DFT results

triclinic Na2Sr4(O2)5 (P-1, No. 2) by HSE06 => calculated direct band gap 4.91 eV, calculated band gap including spin-orbit coupling 4.66 eV
rocksalt strontium oxide (Fm-3m, No. 225) by r2SCAN => calculated direct band gap 3.88 eV [experiment: smallest direct gap 5.79 eV (NaCl structure, 2 K, at X)]